{"compound": "Ba3MgLa3Se8", "space_group": "R-3m", "system": "neutral Se vacancy (5-fold site), 30-atom cell", "method": "DFT-HSE06", "electronic density of states near the Fermi level (within about 0.4 eV) [states/eV per atom]": 0.348}
{"compound": "AlB2-type MgB2", "system": "substitutional F on the B site, 1 in 48", "method": "BEEF-vdW", "electronic density of states near the Fermi level (within about 0.4 eV) [states/eV per atom]": 0.181}
{"compound": "Sr2Ir4InGe3", "space_group": "C222", "system": "substitutional Si on the Ge site (4-fold site), 1 in 9", "method": "DFT-r2SCAN", "electronic density of states near the Fermi level (within about 0.4 eV) [states/eV per atom]": 0.411}
{"compound": "Ru2Cu7Al3", "space_group": "P3m1", "system": "neutral Cu vacancy (next to 3 Al and 8 Cu), 36-atom cell", "method": "DFT-HSE06", "electronic density of states near the Fermi level (within about 0.4 eV) [states/eV per atom]": 0.305}
{"compound": "MnFe3B4", "space_group": "Pmm2", "system": "substitutional Zn on the Fe site (site 3 of 3), 1 in 12", "method": "DFT-HSE06", "electronic density of states near the Fermi level (within about 0.4 eV) [states/eV per atom]": 0.232, "spin polarization near the Fermi level [%]": -29.70, "net spin magnetization integrated over the cell [μ_B]": 33.55, "largest single-site spin moment (m_max) [μ_B]": 2.772}
{"compound": "Ba2ZrRuO6", "space_group": "I4/mmm", "system": "H substituting for O, 1 in 18", "method": "DFT-PBEsol", "electronic density of states near the Fermi level (within about 0.4 eV) [states/eV per atom]": 0.316, "spin polarization near the Fermi level [%]": -54.54, "net spin magnetization integrated over the cell [μ_B]": 4.998, "largest single-site spin moment (m_max) [μ_B]": 1.097}
{"compound": "H-phase Ti2AlC", "method": "optB88-vdW", "electronic density of states near the Fermi level (within about 0.4 eV) [states/eV per atom]": 0.406}
{"compound": "Sc3Si2", "space_group": "P4/mbm", "system": "As substituting for Si, 1 in 12", "method": "DFT-HSE06", "electronic density of states near the Fermi level (within about 0.4 eV) [states/eV per atom]": 0.567}
{"compound": "IrRh2Al8", "space_group": "P1", "method": "mBEEF", "electronic density of states near the Fermi level (within about 0.4 eV) [states/eV per atom]": 0.323}
{"compound": "TaNbVN3", "space_group": "P3m1", "system": "substitutional C on the N site (next to 3 Nb and 3 Ta), 16.7% C", "method": "LDA (VWN)", "electronic density of states near the Fermi level (within about 0.4 eV) [states/eV per atom]": 0.337}
{"compound": "Zr2PdAu", "space_group": "P4/mmm", "system": "substitutional Hg on the Au site, 1 in 8", "method": "DFT-PBEsol", "electronic density of states near the Fermi level (within about 0.4 eV) [states/eV per atom]": 0.969}
{"compound": "LaAu3In4", "space_group": "P4/mmm", "system": "Cd substituting for Au (5-fold site), 1 in 12", "method": "r²SCAN+SOC", "electronic density of states near the Fermi level (within about 0.4 eV) [states/eV per atom]": 0.403}
{"compound": "MgScPd6", "space_group": "P4/mmm", "method": "DFT-r2SCAN", "electronic density of states near the Fermi level (within about 0.4 eV) [states/eV per atom]": 0.787}
{"compound": "CoSn2", "space_group": "I4/mcm", "system": "substitutional Sc on the Co site, 1 in 8", "method": "DFT-HSE06", "electronic density of states near the Fermi level (within about 0.4 eV) [states/eV per atom]": 0.412}
{"compound": "CaPt4Si2", "space_group": "P42/mnm", "system": "neutral Pt vacancy, 28-atom cell", "method": "DFT-r2SCAN", "electronic density of states near the Fermi level (within about 0.4 eV) [states/eV per atom]": 0.379}
{"compound": "YScIr6B", "space_group": "F-43m", "method": "TM", "electronic density of states near the Fermi level (within about 0.4 eV) [states/eV per atom]": 0.483}